Calculated properties

At the PBEsol+DMFT level, MnCo₂Ni₉ (space group P4/mmm) (at 4 GPa) shows a max. long-lived d moment (PM state) of 3.440 μ_B and a largest instantaneous d-shell magnetic moment of 3.622 μ_B. At the PBEsol+DMFT level, V₂Si (space group I4/mcm) shows a max. long-lived d moment (PM state) of 0.282 μ_B, a largest instantaneous d-shell magnetic moment of 1.907 μ_B and a QP mass enhancement of 1.335. According to PBEsol+DMFT, Cr₂Br₇Cl (space group Cm) has a max. long-lived d moment (PM state) of 3.033 μ_B and a largest instantaneous d-shell magnetic moment of 3.260 μ_B. At the PBEsol+DMFT level, Ti₆W₅Al (space group Immm) (+1.5% uniaxial strain along [100]) shows a max. long-lived d moment (PM state) of 0.112 μ_B, a largest instantaneous d-shell magnetic moment of 1.601 μ_B and a QP mass enhancement of 1.069. According to PBEsol+DMFT, Mg₂Hg₂Zn₃CuS₈ (space group Pm) has a max. long-lived d moment (PM state) of 0.064 μ_B, a largest instantaneous d-shell magnetic moment of 0.409 μ_B and a QP mass enhancement of 1.022. At the PBEsol+DMFT level, TiIn₂AlO₆ (space group R3) (+1% biaxial strain in the (0001) plane) shows a max. long-lived d moment (PM state) of 0.954 μ_B and a largest instantaneous d-shell magnetic moment of 1.335 μ_B. At the PBEsol+DMFT level, L21 MnFe₂Si (+3% biaxial strain in the (001) plane) shows a max. long-lived d moment (PM state) of 2.665 μ_B and a largest instantaneous d-shell magnetic moment of 3.016 μ_B. According to PBEsol+DMFT, NiAs-type NbS (space group P63/mmc) (-1.5% uniaxial strain along [11-20]) has a max. long-lived d moment (PM state) of 0.131 μ_B, a largest instantaneous d-shell magnetic moment of 1.693 μ_B and a QP mass enhancement of 1.123. At the PBEsol+DMFT level, Ta₃TiMn₈Ga₄ (space group Pm3̄m) shows a max. long-lived d moment (PM state) of 1.092 μ_B, a largest instantaneous d-shell magnetic moment of 2.195 μ_B and a QP mass enhancement of 2.287. At the PBEsol+DMFT level, Fe3B (space group Pnma) (+1.5% uniaxial strain along [001]) shows a max. long-lived d moment (PM state) of 1.278 μ_B, a largest instantaneous d-shell magnetic moment of 2.113 μ_B and a QP mass enhancement of 2.393. According to PBEsol+DMFT, MoGe₂ (space group P6₂22) has a max. long-lived d moment (PM state) of 0.000 μ_B, a largest instantaneous d-shell magnetic moment of 1.726 μ_B and a QP mass enhancement of 1.072. According to PBEsol+DMFT, FeTi₂Ga₂ (space group P4/mbm) (+1.5% biaxial strain in the (001) plane) has a max. long-lived d moment (PM state) of 0.934 μ_B, a largest instantaneous d-shell magnetic moment of 2.029 μ_B and a QP mass enhancement of 2.084.